Simulation summary

Within DFT-LDA, a parallel bilayer of CdI<sub>2</sub>-type ZnBr<sub>2</sub> on SnSe<sub>2</sub>, strained to a common lattice, AbC AbC stacked (sites lettered from the bottom, anions in capitals, strained to a common lattice) (remark: not checked against measurements) is found to have a spacing of the atomic planes bounding the van der Waals gap of 3.051 Å, an electrostatic potential difference (vacuum above minus vacuum below) of 140.1 mV, an interlayer shear frequency ω<sub>S</sub> in the rigid-layer model of 15.4 cm-1 and a rigid-layer compressional mode frequency of 27.9 cm-1.

Within optB86b-vdW, the CdCl<sub>2</sub> (top)/GaSe (bottom) bilayer with antiparallel orientation and AbbA BaC stacking (sites lettered from the bottom, anions in capitals, strained to a common lattice) (remark: not checked against measurements; sensitive to the choice of valence shells) is found to have a spacing of the atomic planes bounding the van der Waals gap of 3.135 Å.

a bilayer of PtSSe (S-Pt-Se from the bottom) on SnS2 in AbC AbC stacking (sites lettered from the bottom, anions in capitals, strained to a common lattice) was studied in DFT-LDA (remark: not checked against measurements), where its spacing of the atomic planes bounding the van der Waals gap equals 2.466 Å, its electrostatic potential difference (vacuum above minus vacuum below) equals 478.4 mV, its interlayer shear frequency ω<sub>S</sub> in the rigid-layer model equals 29.6 cm-1 and its rigid-layer compressional mode frequency equals 31.5 cm-1.

α-In<sub>2</sub>Se<sub>3</sub>-structured bilayer In<sub>2</sub>S<sub>3</sub> with cation coordination 4-6-6-4 and site sequence AbBcA BaCcB from bottom to top (under a vertical pressure of 8 GPa, sites lettered from the bottom, anions in capitals) was studied in rev-vdW-DF2 (remark: not checked against measurements; a layer's own planes slip at some shifts, so it may keep its form only by symmetry), where its spacing of the atomic planes bounding the van der Waals gap equals 2.262 Å, its electrostatic potential difference (vacuum above minus vacuum below) equals 30.1 mV, its interlayer shear frequency ω<sub>S</sub> in the rigid-layer model equals 33.4 cm-1, its rigid-layer compressional mode frequency equals 55.7 cm-1 and its ⟨φ⟩_top − ⟨φ⟩_bottom (layer averages of the electrostatic potential at the atoms) equals 28.1 mV.

Within DFT-LDA, a bilayer of MoSiGeN4 (N-Si-N-Mo-N-Ge-N from the bottom) on WSi2N4 in AbBcBbA BaAcAaB stacking (sites lettered from the bottom, anions in capitals, strained to a common lattice) (remark: not checked against measurements) is found to have a spacing of the atomic planes bounding the van der Waals gap of 2.828 Å, an electrostatic potential difference (vacuum above minus vacuum below) of -563.6 mV, an interlayer shear frequency ω<sub>S</sub> in the rigid-layer model of 23.4 cm-1 and a rigid-layer compressional mode frequency of 28.3 cm-1.

a bilayer of α-In2Se3-type In2Te3 (fourfold side down) midway between AbBcA BcCaB and AbBcA CaAbC stacking (sites lettered from the bottom, anions in capitals) was studied in optB86b-vdW (remark: not checked against measurements; rough, as the gap is nearly or fully closed; a layer's own planes slip at some shifts, so it may keep its form only by symmetry; sensitive to the choice of valence shells), where its spacing of the atomic planes bounding the van der Waals gap equals 3.289 Å.

an antiparallel bilayer of WGe2N4 in AbBcBbA BaAcAaB stacking (sites lettered from the bottom, anions in capitals) was studied in r2SCAN+rVV10, where its spacing of the atomic planes bounding the van der Waals gap equals 2.761 Å, its interlayer shear frequency ω<sub>S</sub> in the rigid-layer model equals 20.5 cm-1 and its rigid-layer compressional mode frequency equals 28.4 cm-1.

Within r2SCAN+rVV10, a van der Waals heterobilayer of ZnCl<sub>2</sub> (CdI<sub>2</sub> structure) on HfS<sub>2</sub>, antiparallel, in AbC AcB stacking (sites lettered from the bottom, anions in capitals, strained to a common lattice) (remark: not checked against measurements) is found to have a spacing of the atomic planes bounding the van der Waals gap of 3.070 Å, an electrostatic potential difference (vacuum above minus vacuum below) of 76.2 mV, an interlayer shear frequency ω<sub>S</sub> in the rigid-layer model of 17.2 cm-1, a rigid-layer compressional mode frequency of 34.8 cm-1 and an interlayer charge transfer (electrons moved from the lower to the upper layer) of -2.04 ×10¹² cm⁻².

Within r2SCAN+rVV10, a parallel bilayer of GaSe-type AlTe in AbbA BccB stacking (sites lettered from the bottom, anions in capitals) is found to have a spacing of the atomic planes bounding the van der Waals gap of 3.611 Å, an interlayer shear frequency ω<sub>S</sub> in the rigid-layer model of 12.6 cm-1 and a rigid-layer compressional mode frequency of 23.0 cm-1.

Within r2SCAN+rVV10, two GaSe-type AlSe layers stacked antiparallel in the AbbA BaaB sequence (sites lettered from the bottom, anions in capitals) is found to have a spacing of the atomic planes bounding the van der Waals gap of 3.388 Å, an interlayer shear frequency ω<sub>S</sub> in the rigid-layer model of 14.1 cm-1 and a rigid-layer compressional mode frequency of 29.4 cm-1.

Within rev-vdW-DF2, AbBcBbA BcCaCcB-stacked bilayer MoSi<sub>2</sub>N<sub>4</sub> with parallel layer orientation (under a vertical pressure of 4 GPa, sites lettered from the bottom, anions in capitals) (remark: not checked against measurements) is found to have a spacing of the atomic planes bounding the van der Waals gap of 2.723 Å, an electrostatic potential difference (vacuum above minus vacuum below) of 255.1 mV, an interlayer shear frequency ω<sub>S</sub> in the rigid-layer model of 25.8 cm-1, a rigid-layer compressional mode frequency of 50.4 cm-1 and a ⟨φ⟩_top − ⟨φ⟩_bottom (layer averages of the electrostatic potential at the atoms) of 248.8 mV.

a bilayer of BiTeBr (Br-Bi-Te from the bottom) on BiTeBr (Te-Bi-Br from the bottom) in AbC AbC stacking (sites lettered from the bottom, anions in capitals) was studied in r2SCAN+rVV10 (remark: not checked against measurements), where its spacing of the atomic planes bounding the van der Waals gap equals 2.983 Å, its interlayer shear frequency ω<sub>S</sub> in the rigid-layer model equals 11.9 cm-1 and its rigid-layer compressional mode frequency equals 21.4 cm-1.

Within r2SCAN+rVV10, a bilayer of GaSe-type GaInS2 (S-Ga-In-S from the bottom) in AbbA BccB stacking (sites lettered from the bottom, anions in capitals) is found to have a spacing of the atomic planes bounding the van der Waals gap of 3.088 Å, an interlayer shear frequency ω<sub>S</sub> in the rigid-layer model of 15.7 cm-1 and a rigid-layer compressional mode frequency of 27.9 cm-1.

an AbC–AbbA-stacked parallel van der Waals heterobilayer of GaSe-type AlSe on ZrS<sub>2</sub> (sites lettered from the bottom, anions in capitals, strained to a common lattice) was studied in rev-vdW-DF2 (remark: not checked against measurements; sensitive to the choice of valence shells), where its spacing of the atomic planes bounding the van der Waals gap equals 3.052 Å.

a bilayer of H-WSTe (S-W-Te from the bottom) in AbA CbC stacking (sites lettered from the bottom, anions in capitals) was studied in r2SCAN+rVV10 (remark: rough, as the gap is nearly or fully closed), where its spacing of the atomic planes bounding the van der Waals gap equals 3.444 Å, its interlayer shear frequency ω<sub>S</sub> in the rigid-layer model equals 9.6 cm-1 and its rigid-layer compressional mode frequency equals 23.3 cm-1.